Compound, Symmetry, System, Theory, Remark, Result
monoclinic SnPb4S4Se, Cm, "(010) surface, film 6.3 angstroms in thickness", HSE03, -, ionization potential 4.4 eV
tetragonal Sn2HfGeO8, P-4m2, "O-site N (N_O) (next to 1 Hf and 2 Sn), substitution level 1/16", DD-PBE0, -, calculated max. energy gap near EF 3.346 eV; calculated energy of the lowest unoccupied state relative to the highest occupied state 3.346 eV; total magnetization of the cell 1 Bohr magnetons; maximum site-projected spin moment 0.595 Bohr magnetons
tetragonal MnTa2, I4/mmm, "neutral Mn-site vacancy (V_Mn), Ta-rich limit, 27-atom supercell", r2SCAN-L, doubtful: it includes the strain energy of another functional's geometry, ΔEf 1.7 eV
tetragonal V2ZnO4, I41/amd, "vanadium-site Ta (Ta_V), substitution level 1/8", GGA-PBEsol, not the ground state, density of states within about 0.4 eV of the Fermi energy 0.574 states/eV per atom; spin polarisation near the Fermi level 55.89 %; total magnetization of the cell 14.19 Bohr magnetons; maximum site-projected spin moment 1.597 Bohr magnetons
NbSi3C4, Pm, "neutral Si vacancy (site 4 of 6), 32-atom cell", GGA-PBEsol, -, density of states within about 0.4 eV of the Fermi energy 0.155 states/eV per atom
YMoN3, Ama2, "(010) surface, 14.4 Å film", HSE, -, calculated minimum direct band gap 2.498 eV
Rb2Li2STe, P4mm, -, r²SCAN, -, bulk modulus 23 GPa
trigonal NbTa2CN2, P3m1, "(11-20) surface, film 7.4 angstroms in thickness", GGA-PBEsol, -, workfunction 4.4 eV
tetragonal MoZr4C4, I4/m, -, MACE-MPA-0 (machine-learned potential), -, C44 125.8 GPa; maximum zone-centre vibrational frequency of the computational cell 640.9 1/cm; Hill-averaged Poisson ratio 0.249; polycrystalline longitudinal sound velocity 7.715 km s⁻¹; transverse sound velocity vt of the polycrystalline aggregate 4.460 km s⁻¹; θD from elastic constants 615.1 K
Fe5Al2, R-3m, -, r²SCAN, -, density of states within about 0.2 eV of the Fermi energy 0.628 states/eV per atom; spin polarisation near the Fermi level -44.22 %; maximum site-projected spin moment 2.567 Bohr magnetons
tetragonal Al2Ga5Sb7, I-4m2, "Sb-site As (As_Sb) (site 4 of 4), substitution level 1/14", HISS, -, calculated max. energy gap near EF 1.340 eV; calculated energy of the lowest unoccupied state relative to the highest occupied state 1.340 eV
VFeRh14, P4/mmm, -, GGA-PBEsol, -, lattice constant a 5.329 Å; c 7.517 Å